Calculated properties

crystal & system & theory & length of the new Mo-O bond in the product [Å] \\
\hline
hydroxylated monoclinic HfO2(-111), with 2.3 terminal OH and 2.3 bridging OH per nm² & reaction O-H* + MoOCl4 → O-MoOCl3* + HCl, 1.31 nm² cell & r2SCAN+rVV10 & 1.79 \\